Calculated properties

hybrid DFT (HSE06) gives KSr$_{2}$YBr$_{8}$ (P2/m) a calculated band gap E$_{g}$ of 5.34 eV.

hybrid DFT (HSE06) predicts that NaCaVF$_{6}$ (P4$_{2}$nm) has a calculated band gap E$_{g}$ of 3.71 eV.

hybrid DFT (HSE06) predicts that Li$_{4}$CoF$_{7}$ (Imm2) has a calculated band gap E$_{g}$ of 4.15 eV.

hybrid DFT (HSE06) gives CaZnIrO$_{5}$ (C2/c) a calculated band gap E$_{g}$ of 1.43 eV.

r²SCAN+rVV10 predicts that Y$_{6}$CuTe$_{5}$ (C2/m) has a calculated band gap E$_{g}$ of 0.00 eV.

DFT (r2SCAN) gives Hf3Co2Pd2As4 (Pm) a calculated band gap E$_{g}$ of 0.00 eV.

hybrid DFT (HSE06) gives C13H18O3 (P21) a calculated band gap E$_{g}$ of 5.44 eV.

r²SCAN+U+rVV10 predicts that Fr$_{3}$MoCl$_{6}$ (P-31c) has a calculated band gap E$_{g}$ of 3.91 eV.

DFT (r2SCAN) gives NiAu$_{2}$Zn$_{4}$ (I4/mmm) a calculated band gap E$_{g}$ of 0.00 eV.

r²SCAN+rVV10 gives Rb$_{2}$Y$_{2}$PaTe$_{6}$ (C2/m) a calculated band gap E$_{g}$ of 0.82 eV.

hybrid DFT (HSE06) gives Tl$_{2}$CrS$_{3}$ (C2/c) a calculated band gap E$_{g}$ of 0.69 eV.

hybrid DFT (HSE06) gives RbFe2AuCl8 (P-1) a calculated band gap E$_{g}$ of 2.69 eV.

hybrid DFT (HSE06) gives Mn$_{2}$Fe$_{3}$Cr(PO$_{4}$)$_{6}$ (P1) a calculated band gap E$_{g}$ of 1.17 eV.

hybrid DFT (HSE06) predicts that Cs$_{2}$RbAg$_{3}$P$_{2}$ (R-3m) has a calculated band gap E$_{g}$ of 2.10 eV.

DFT (r2SCAN) gives SrNiSnAs (Cmcm) a calculated band gap E$_{g}$ of 0.00 eV.

DFT (r2SCAN) predicts that LaSc3Ni8 (P3m1) has a calculated band gap E$_{g}$ of 0.00 eV.

hybrid DFT (HSE06) predicts that NaPb$_{2}$VF$_{8}$ (P-1) has a calculated band gap E$_{g}$ of 3.65 eV.

hybrid DFT (HSE06) gives Sr$_{2}$HfSnO$_{6}$ (Fm-3m) a calculated band gap E$_{g}$ of 5.76 eV.

hybrid DFT (HSE06) gives KGd$_{2}$NbO$_{6}$ (C2/m) a calculated band gap E$_{g}$ of 5.28 eV.

hybrid DFT (HSE06) gives V4SiSe4S4 (F-43m) a calculated band gap E$_{g}$ of 1.42 eV.

hybrid DFT (HSE06) predicts that PbZrO$_{4}$ (I4$_{1}$md) has a calculated band gap E$_{g}$ of 2.28 eV.

DFT (r2SCAN) gives K$_{4}$BaNp$_{3}$O$_{12}$ (Im-3m) a calculated band gap E$_{g}$ of 1.72 eV.

DFT (r2SCAN) gives Nb$_{5}$Ge$_{2}$Sb (I4/mcm) a calculated band gap E$_{g}$ of 0.00 eV.

hybrid DFT (HSE06) predicts that CsSrNbS$_{4}$ (P2$_{1}$/m) has a calculated band gap E$_{g}$ of 3.11 eV.

hybrid DFT (HSE06) predicts that C$_{16}$H$_{16}$O$_{5}$S (P-1) has a calculated band gap E$_{g}$ of 3.80 eV.

hybrid DFT (HSE06) gives Y2IrAuC (P4/mmm) a calculated band gap E$_{g}$ of 0.00 eV.

DFT (r2SCAN) gives CaRhGe$_{2}$ (Cmcm) a calculated band gap E$_{g}$ of 0.00 eV.

GW (G0W0 from r²SCAN) gives monoclinic AlNbO4 (C2/m) a calculated band gap E$_{g}$ of 5.44 eV.

hybrid DFT (HSE06) gives MgMnTi$_{2}$O$_{6}$ (R3) a calculated band gap E$_{g}$ of 3.51 eV.

hybrid DFT (HSE06) predicts that KAg2MnCl8 (P-1) has a calculated band gap E$_{g}$ of 1.23 eV.

hybrid DFT (HSE06) gives Ca$_{2}$MgMoN$_{4}$ (Pmn2$_{1}$) a calculated band gap E$_{g}$ of 3.59 eV.

DFT (r2SCAN) gives NaTl$_{2}$SbO$_{6}$ (R3) a calculated band gap E$_{g}$ of 0.92 eV.